* barium zirconium oxide (BaZrO₃) (I4/mcm): r²SCAN density of states effective mass for electrons 1.5 m_e, CB effective density of states at room temperature 4.5e+19 cm⁻³, gap to the next-higher conduction band 0.00 eV, effective hole mass 2.1 m_e, hole DOS effective mass 6.9 m_e, effective density of states at the valence band edge at room temperature 4.5e+20 cm⁻³
* C5H5N5O5 (C2/c): r²SCAN+rVV10 density of states effective mass for electrons 4.1 m_e, CB effective density of states at room temperature 2.1e+20 cm⁻³, gap to the next-higher conduction band 0.35 eV, effective hole mass 15 m_e, hole DOS effective mass 17 m_e, effective density of states at the valence band edge at room temperature 1.7e+21 cm⁻³
* calcium palladium oxide (CaPdO₃) (P6₃22): r²SCAN density of states effective mass for electrons 13 m_e, CB effective density of states at room temperature 1.2e+21 cm⁻³, gap to the next-higher conduction band 0.00 eV, effective hole mass 4.2 m_e, hole DOS effective mass 11 m_e, effective density of states at the valence band edge at room temperature 9.6e+20 cm⁻³
* AgPaSiO₅ (C2/c): r²SCAN density of states effective mass for electrons 23 m_e, CB effective density of states at room temperature 2.7e+21 cm⁻³, gap to the next-higher conduction band 0.00 eV, effective hole mass 6.0 m_e, hole DOS effective mass 10 m_e, effective density of states at the valence band edge at room temperature 8.5e+20 cm⁻³
* SrCdP₂O₇ (P2₁/c): r²SCAN density of states effective mass for electrons 0.58 m_e, CB effective density of states at room temperature 1.1e+19 cm⁻³, gap to the next-higher conduction band 0.52 eV, effective hole mass 7.2 m_e, hole DOS effective mass 9.9 m_e, effective density of states at the valence band edge at room temperature 7.8e+20 cm⁻³
* rubidium silver bromide (Rb₄AgBr₅) (I4): r²SCAN+rVV10 density of states effective mass for electrons 0.40 m_e, CB effective density of states at room temperature 6.4e+18 cm⁻³, gap to the next-higher conduction band 2.18 eV, effective hole mass 12 m_e, hole DOS effective mass 19 m_e, effective density of states at the valence band edge at room temperature 2.1e+21 cm⁻³
* cesium lithium niobium sulfide (Cs₂LiNbS₄) (P1̄): r²SCAN+rVV10 density of states effective mass for electrons 2.4 m_e, CB effective density of states at room temperature 9.2e+19 cm⁻³, gap to the next-higher conduction band 0.04 eV, effective hole mass 1.8 m_e, hole DOS effective mass 4.2 m_e, effective density of states at the valence band edge at room temperature 2.2e+20 cm⁻³
* MnTcO4Cl (C2/m): r²SCAN+U density of states effective mass for electrons 6.4 m_e, CB effective density of states at room temperature 4e+20 cm⁻³, energy separation to the next conduction band of the same spin 0.02 eV, effective hole mass 8.5 m_e, hole DOS effective mass 7.6 m_e, effective density of states at the valence band edge at room temperature 5.2e+20 cm⁻³
* C₁₂H₁₂O₇ (P1̄): r²SCAN+rVV10 density of states effective mass for electrons 8.3 m_e, CB effective density of states at room temperature 6e+20 cm⁻³, gap to the next-higher conduction band 0.00 eV, effective hole mass 8.4 m_e, hole DOS effective mass 6.0 m_e, effective density of states at the valence band edge at room temperature 3.7e+20 cm⁻³
* Ti2V(PO4)3 (R-3c): r²SCAN+U density of states effective mass for electrons 10 m_e, CB effective density of states at room temperature 7.9e+20 cm⁻³, energy separation to the next conduction band of the same spin 0.00 eV, energy of the opposite-spin conduction band minimum above the CBM 1.24 eV, effective hole mass 4.3 m_e, hole DOS effective mass 4.6 m_e
* SrMnO4 (P21/c): r²SCAN+U density of states effective mass for electrons 7.1 m_e, CB effective density of states at room temperature 4.7e+20 cm⁻³, energy separation to the next conduction band of the same spin 0.00 eV, energy of the opposite-spin conduction band minimum above the CBM 1.00 eV, effective hole mass 3.6 m_e, hole DOS effective mass 4.1 m_e
* Ca3DyBi3 (Cc): r²SCAN+rVV10 density of states effective mass for electrons 3.1 m_e, CB effective density of states at room temperature 1.4e+20 cm⁻³, gap to the next-higher conduction band 0.00 eV, effective hole mass 0.25 m_e, hole DOS effective mass 0.31 m_e, effective density of states at the valence band edge at room temperature 4.4e+18 cm⁻³